r²SCAN+U run on Zn₂CoTeO₆ (C2/c) finished: maximum phonon wavenumber = 754 cm⁻¹, zone-center wavenumber ν_LO of the highest longitudinal mode = 754 cm⁻¹, phonon band center = 364 cm⁻¹, equivalent Debye temperature for the first phonon frequency moment = 697 K, largest gap in the phonon spectrum = 33 cm⁻¹, ZPE = 67.6 meV atom⁻¹
r²SCAN and r²SCAN+rVV10 run on magnesium cadmium selenide Mg₂CdSe₃ (Cc) finished: largest component of the Pockels tensor = 2.10 pm/V, (n³r)_max = 22.4 pm/V, largest n³r divided by the dielectric constant along the field = 2.98 pm/V
r2SCAN run on YSiO (R3̄m) finished: Raman shift Δν̃ of the most intense peak = 228 cm⁻¹, area fraction of the most intense Raman line in per cent = 33, absolute Raman scattering efficiency of the strongest line = 580 ×10⁻⁹ per cm per sr, Raman efficiency summed over all modes = 1700 ×10⁻⁹ per cm per sr, average electronic dielectric constant = 9.02
HSE06+SOC run on lanthanum molybdenum oxide La₆MoO₁₂ (R3̄), free holes (remark: The holes are so heavy that they may hop rather than move in bands, which the calculation assumes) finished: thermoelectric power (TEP) at 900 K with doping of 1e+18 per cubic centimetre = 847 uV/K, thermoelectric power (TEP) at 900 K with doping of 1e+19 per cubic centimetre = 649 uV/K, thermoelectric power (TEP) at 900 K with doping of 1e+20 per cubic centimetre = 450 uV/K, thermoelectric power (TEP) at 900 K with doping of 1e+21 per cubic centimetre = 250 uV/K